Calculated properties

rhombohedral CdBi2S4 [R-3m] was studied in Meep, on r2SCAN+D4 with the gap of HSE06, where its wire-grid extinction ratio at 365 nm equals 40.0 dB and its wire-grid transmittance at 365 nm equals 49 %.
The (11-26) surface of BaSrTi2O6 [R3m] was studied in r2SCAN+rVV10, where its surface energy equals 1.68 J/m².
the (321) cubic Sn2Rb2Te3 surface [I2_13] was studied in DFT-r2SCAN, where its surface energy equals 0.17 J/m².
Within Meep, on r2SCAN with the gap of HSE06, SrMg2N2 [P63/mmc] is found to have a wire-grid extinction ratio at 193 nm of 36.9 dB and a wire-grid transmittance at 193 nm of 27 %.